Calculated properties

[SevenNet-0+D3(BJ) (machine-learned potential)] La3GdPt4Bi4 [P-43m]: E_form = -1.0 eV per atom